LDA on r2SCAN+rVV10 geometries gives a 180° domain wall of (010) orientation in HfO2 in its polar orthorhombic Pca2_1 structure (with the tetragonal pattern reversed and the polar layers in register, which is locally Pbca, at -3% biaxial strain across the polar axis) (remark: not checked against measurements) an areal energy density of the domain wall of -95.3 mJ/m² and an activation energy for concerted one-step motion of the full wall with oxygen crossing the cation plane of 212.8 mJ/m².
DFT (r2SCAN) gives the 180° domain wall on the (10-10) plane in wurtzite CuI (the zigzag inversion boundary IDB*, at -3% biaxial strain across the polar axis) (remark: not checked against measurements; sensitive to the k-mesh; a lower form on the path isn't counted) an areal energy density of the domain wall of -66.7 mJ/m².
LDA on r2SCAN+rVV10 geometries gives the 180° domain wall on the (11-20) plane in wurtzite Al0.917Mg0.042Hf0.042N (the armchair inversion boundary, one random arrangement of 240 sites) (remark: not checked against measurements) an areal energy density of the domain wall of 282 mJ/m² and an average barrier to domain-wall displacement by one step with the wall constrained to stay planar of 277 mJ/m².
DFT (r2SCAN) predicts that a 180° domain wall of (010) orientation in ZrO2 in its polar orthorhombic Pca2_1 structure (with the tetragonal pattern reversed and the polar layers shifted by half a cell) (remark: not checked against measurements) has an areal energy density of the domain wall of 237.9 mJ/m², an E_m of the whole wall for one step, with O retained in its cation tetrahedron of 449.2 mJ/m² and a polarisation jump ΔP across the wall, oxygen not leaving its cation tetrahedron of 103.1 μC/cm².
LDA on r2SCAN+rVV10 geometries predicts that a 180° domain wall of (010) orientation in Hf0.944Ti0.056O2 in its polar orthorhombic Pca2_1 structure (with the tetragonal pattern kept and the polar layers in register, one random arrangement of 216 sites) (remark: not checked against measurements) has an areal energy density of the domain wall of 402 mJ/m² and a mean barrier for the wall to move one step, held flat (with oxygen staying in its cation tetrahedron) of 66 mJ/m².
DFT-PBEsol predicts that t-PbTiO3, 180° domain wall, (110) wall plane (at -1% biaxial strain across the polar axis) (remark: not checked against measurements) has an areal energy density of the domain wall of 235.2 mJ/m², an E_a for one-step motion of the whole domain wall, per unit area of 284.0 mJ/m² and a polarization change from one side of the DW to the other of 224.8 μC/cm².
LDA on r2SCAN+rVV10 geometries gives the 180° domain wall on the (10-10) plane in wurtzite BeO (the zigzag inversion boundary IDB*) (remark: not checked against measurements) an areal energy density of the domain wall of 250 mJ/m² and an E_a for one-step motion of the whole domain wall, per unit area of 530.0 mJ/m².
DFT-PBEsol predicts that the 180° domain wall on the (10-10) plane in wurtzite GaN (the zigzag inversion boundary IDB*, at +4% biaxial strain across the polar axis) (remark: not checked against measurements) has an areal energy density of the domain wall of 248.6 mJ/m², an E_a for one-step motion of the whole domain wall, per unit area of 395.9 mJ/m² and a polarization change from one side of the DW to the other of 240.2 μC/cm².
DFT (r2SCAN) predicts that the 180° domain wall on the (11-20) plane in wurtzite AlN (the armchair inversion boundary, at +4% biaxial strain across the polar axis) (remark: not checked against measurements) has an areal energy density of the domain wall of 230.6 mJ/m², an E_a for one-step motion of the whole domain wall, per unit area of 199.7 mJ/m² and a polarization change from one side of the DW to the other of 232.7 μC/cm².
HSE06 on r2SCAN+rVV10 geometries gives the 180° domain wall on the (10-10) plane in wurtzite Al0.750Lu0.250N (the zigzag inversion boundary IDB*, one random arrangement of 216 sites) (remark: not checked against measurements) an areal energy density of the domain wall of 135 mJ/m² and an average barrier to domain-wall displacement by one step with the wall constrained to stay planar of 409 mJ/m².
DFT (r2SCAN) predicts that LiTaO3 (space group R3c), 180° domain boundary on (10-10) (the X wall, at -2% biaxial strain across the polar axis) (remark: not checked against measurements) has an areal energy density of the domain wall of 107.1 mJ/m², an E_a for one-step motion of the whole domain wall, per unit area of 21.6 mJ/m² and a polarization change from one side of the DW to the other of 131.5 μC/cm².
LDA on r2SCAN+rVV10 geometries predicts that a 180° domain wall of (010) orientation in Hf0.875Ce0.125O2 in its polar orthorhombic Pca2_1 structure (with the tetragonal pattern kept and the polar layers in register, one random arrangement of 216 sites) (remark: not checked against measurements) has an areal energy density of the domain wall of 326 mJ/m² and a mean barrier for the wall to move one step, held flat (with oxygen staying in its cation tetrahedron) of 17 mJ/m².
LDA on r2SCAN+rVV10 geometries gives a 180° domain wall of (010) orientation in Hf0.5Zr0.5O2 in its polar orthorhombic Pca2_1 structure (with the tetragonal pattern kept and the polar layers shifted by half a cell, cations ordered in planes that alternate along c, at +1% biaxial strain across the polar axis) (remark: not checked against measurements) an areal energy density of the domain wall of 333 mJ/m² and an E_m of the whole wall for one step, with O retained in its cation tetrahedron of 97.0 mJ/m².
HSE06 on r2SCAN+rVV10 geometries predicts that the 180° domain wall on the (31-40) plane in wurtzite ZnO (an IDB* with a kink every 3½ cells, whose step moves those kinks, at +4% biaxial strain across the polar axis) (remark: not checked against measurements) has an areal energy density of the domain wall of 124.7 mJ/m² and an E_a for one-step motion of the whole domain wall, per unit area of 35.4 mJ/m².
LDA on r2SCAN+rVV10 geometries gives the 180° domain wall on the (10-10) plane in wurtzite CuBr (the zigzag inversion boundary IDB*) (remark: not checked against measurements; a lower form on the path isn't counted) an areal energy density of the domain wall of -21.5 mJ/m² and an E_a for one-step motion of the whole domain wall, per unit area of 127.1 mJ/m².
LDA on r2SCAN+rVV10 geometries gives the 180° domain wall on (010) in polar orthorhombic (Pca21) Hf0.982Si0.018O2 (with the tetragonal pattern reversed and the polar layers in register, which is locally Pbca, one random arrangement of 168 sites) (remark: not checked against measurements) an areal energy density of the domain wall of -41 mJ/m².